Simulation summary

Compound & Space group & Method & n-type Fermi surface complexity factor N_v*K* from HSE06 & HSE06 electron effective mass along the lightest direction [m_e] & HSE06 electron effective mass along the heaviest direction [m_e] & Smallest HSE06 direct gap between the first and second conduction bands near the band edge [eV] & Assured electron Fermi-surface complexity factor N_v*K* at the HSE06 level & Assured conduction-band density of states effective mass at the HSE06 level [m_e] \\
\hline
AgAlSnSe4 & I-4 & hybrid DFT (HSE06) & 1 & 0.19 & 0.34 & 1.69 & 1 & 0.22 \\